At the r2SCAN+rVV10 level, hexagonal Ru (0001) grown on tetragonal Hf2Si (211) shows a work of separation W_sep of 4.80 J m-2, a shortest interatomic distance across the interface of 2.33 angstrom and a Φ(Ru) − Φ(Hf2Si) of 0.884 eV.

According to r2SCAN with HSE06 band edges, NbSi2 on GaP (001) (remark: this method failed a lab check: a barrier's change between two contacts on one III–V crystal; this method failed a lab check: a barrier's change between two nitrides or other such compounds on Si or Ge) has a Schottky barrier to the conduction band of 1.15 eV and a Schottky barrier to the valence band of 1.09 eV.